1. α-cristobalite SiO2(101) with 4.9 single silanols per nm², band of the Ru-N stretch of NH2 bonded to N and Ru (mixed with the skeletal bend at NH bonded to N and Ru; one mode per cell) at the reacting site after the step O-Ru(EtCp)* + N2H4 → O-Ru(NHNH2)* + EtCpH (earlier: Ru(EtCp)(dmpd) binds at O-H and loses dmpd as Hdmpd; dmpd = 2,4-dimethylpentadienyl), 1.6 nm² cell: r2SCAN+rVV10 (remark: the product may have lower forms) average length of the bonds undergoing the stretching vibration 2.070 Å, k$_{∥}$ (Cartesian, interatomic, along the bond) 8.4 eV/Å²